Calculated properties

DFT-r2SCAN gives the Ca2Rh3Sn5 (0 1 0) surface in No. 36 an E_surf of 0.91 J m-2.

DFT-r2SCAN predicts that Ti2NbO6 in P42/mnm has an average volume per atom of 10.9 A^3/atom.

DFT-r2SCAN predicts that Sc3AlTiGe3O14 in R-3m (no spin) has a formation enthalpy of -2.83 eV per atom.

derived from HSE06, and from the study of doping limits (r²SCAN+rVV10, against HSE06's band edges) predicts that Cd2SbI in No. 122 has a Fermi energy range ΔEF between the two doping limits of 0.90 eV.

spin-polarised G0W0@r²SCAN gives Ni4TiGeO8 in No. 216 (start: r²SCAN) a lowest empty d level relative to the conduction band minimum (G0W0 on top of r²SCAN) of 0.19 eV.

DFT-HSE06 gives CuCdAlS3 in No. 20 a calculated energy gap of 2.41 eV.

DFT-r2SCAN predicts that CaLaCu4 in No. 71 has a bulk elastic modulus of 65 GPa.

r²SCAN+rVV10 predicts that BaIrSi in No. 129 (remark: the magnetic order is undecided) has a highest magnetic moment on any atom of 0.05 μB, a magnetization of 0.05 T and an absolute DOS spin polarization at EF of 48 %.

DFT-HSE06 gives Sc8RuV7O32 in No. 5 a calculated energy gap of 2.42 eV.

DFT-r2SCAN predicts that the La6Rh3Au (0 0 1) surface in No. 38 has an E_surf of 0.70 J m-2.

DFT-r2SCAN gives MoRu2 in Cmcm a bulk elastic modulus of 310 GPa.

DFT-r2SCAN predicts that the C(i) defect in Ni3Si4 in No. 166 (remark: with the framework broken) has a binding energy of an extra carbon atom to the host lattice of -1.74 eV.